Ca₄AsCl₅(1 0 0) slab (#12)
functional: r2SCAN meta-GGA
surface energy: 0.21 J/m²

CaCTeO₅ (#61)
functional: r2SCAN meta-GGA
density: 4.20 g/cm³
energy above competing phases: -16 meV/atom
cohesive energy: 5.20 eV/atom
lab value: density 4.171 g/cm³ (mroseite, X-ray density)

thiospinel CuCr₂S₄
functional: r2SCAN meta-GGA
largest atomic moment: 2.68 μB
magnetisation: 0.50 T
size of the spin polarisation at Fermi level: 61 %
lead of parallel spins over the best other order: 42 meV per magnetic atom
lab value: saturation moment per atom 0.71 μB (spinel, approximate value)

NdTh₈ (#139)
functional: r2SCAN meta-GGA
energy of formation: 0.02 eV per atom